When BaCaGa4O8 (Imm2) is calculated with DFT (r2SCAN), the square root of the a-axis mean-square displacement of Ga at 298 K is 0.080 Å, the rms vibrational amplitude of Ga in the b direction at 298 K is 0.072 Å, the rms thermal displacement of Ga atoms parallel to c at 298 K is 0.076 Å, the square root of the a-axis mean-square displacement of O at 298 K is 0.103 Å, the rms vibrational amplitude of O in the b direction at 298 K is 0.096 Å and the rms thermal displacement of O atoms parallel to c at 298 K is 0.098 Å.